{"compound": "single Ru adatom on Au(111) with both in-plane lattice constants reduced by 1.5%", "method": "r²SCAN+rVV10", "nearest-neighbor Au distance at the saddle point of the minimum-barrier hop [angstrom]": 2.59, "Δz from the clean surface's topmost atom, at the saddle point of the hop with the lowest activation energy [angstrom]": 1.91, "Bader charge at the saddle point of the lowest-barrier hop [e]": 0.45, "magnitude of the adatom's Hirshfeld magnetic moment (spin only) at the easiest hop's transition state [Bohr magnetons]": 2.83}